DFT results

HSE06 run on InGaZnO4 in P2/m, substitutional Li on the Zn site paired with H at an interstitial site, Ga and Zn ordered in rows, charge +1, spin 1/2, about C1 symmetry, nucleus: O with 2 Ga at 1.97 to 1.98 Å and 1 Li at 2.01 Å, with the most spin finished: net p spin on the atom (in its PAW sphere) = 0.646 electrons
PBEsol run on otherwise H-passivated Si(001)-(2×1) surface, band of the scissor of BH2 bonded to Ge and Si (one mode per cell) at the reacting site after the step B2H6(g) → BH3* + BH3(g) (at the two atoms of one dimer (bare Si and bare Ge)), 2.4 nm² cell (remark: the product may have lower forms) finished: harmonic wavenumber = 1011 cm-1
transition-state theory on HSE06-D3(BJ)//r²SCAN+rVV10 run on methylated amorphous SiO2 with 2.8 Si-CH3/nm² and 1.4 OH/nm² (model of SiOCH), reaction PhSH → SPh* + H* (by S-H scission, opening one of the surface's Si-O bonds; PhSH = benzenethiol), 1.45 nm² cell, gas at 10 Pa (remark: r2SCAN+rVV10 missed its lab check on sticking probabilities; one patch of a glass that a learned potential made; the saddle may be that of another motion; the slab may have a lower form; with estimated vibrations) finished: log10 of the net rate per site in s⁻¹, ignoring competing reactions (150 °C) = -17.5, log10 of the net rate per site in s⁻¹, ignoring competing reactions (250 °C) = -14.4, log10 of the net rate per site in s⁻¹, ignoring competing reactions (350 °C) = -12.2, log10 of the net rate per site in s⁻¹, ignoring competing reactions (450 °C) = -10.7
PBE0-D3(BJ)/SMD//B3LYP-D4 run on cleavage of the Sn–O bond of the tin silicate cluster model Sn(OH)3-OSi(OH)3 by OH⁻ in water, 3 further explicit waters, etchant at 1 mol/L, hydrolysis (remark: this method missed its lab check; includes the metal's uptake of water; the metal may hold too few waters; forms with a further bridge, which can be much lower, were left out) finished: Gibbs energy of the reactant complex relative to the separated reactants (25 °C) = -89.1 kJ/mol, Gibbs energy of the product complex relative to the separated reactants (25 °C) = -77.9 kJ/mol